Simulation summary

| Crystal | Space group | Theory | Remark | E_form [eV atom⁻¹] |
|---|---|---|---|---|
| HfWCAl | R3m | DFT-PBE | doubtful: it includes the strain energy of another functional's geometry | -0.36 |
| Ge2Sn2SeTe3 | #123 | DFT-PBE | - | -0.18 |
| GaB4N3Sb2 | #160 | DFT-PBEsol | - | 0.34 |
| Ba2SrZr3O9 | Pmm2 | vdW-DF-cx | doubtful: it includes the strain energy of another functional's geometry | -3.68 |